First-principles data

carbon (Fd-3m, cubic), substitutional Al impurity (Al_C), q = +1, 2 unpaired spins; HSE06 hybrid DFT (remark: rough, as its spin state depends on the k-points); on-site force constant of Al (softest direction) 29.1 eV/Å²; on-site force constant of Al (intermediate direction) 29.1 eV/Å²; on-site force constant of Al (stiffest direction) 42.6 eV/Å²
gallium monophosphide, Al dopant on a Ga site (Al_Ga), charge state q = 0; HSE06 hybrid DFT; on-site force constant of Al (in any direction) 11.7 eV/Å²
elemental silicon, substitutional Al impurity (Al_Si), charge state -1; HSE06 hybrid DFT; on-site force constant of Al (in any direction) 11.9 eV/Å²
bixbyite diindium trioxide (Ia-3, cubic), Al dopant on an In site (Al_In), In position of site symmetry S6, charge state 0; r2SCAN meta-GGA; on-site force constant of Al (softest direction) 10.7 eV/Å²; on-site force constant of Al (intermediate direction) 13.5 eV/Å²; on-site force constant of Al (stiffest direction) 13.5 eV/Å²
4H-carborundum, Al in an interstitial position (Al_i), 4H phase, in the +3 charge state; HSE06 hybrid DFT; on-site force constant of Al (softest direction) 31.3 eV/Å²; on-site force constant of Al (intermediate direction) 31.3 eV/Å²; on-site force constant of Al (stiffest direction) 31.8 eV/Å²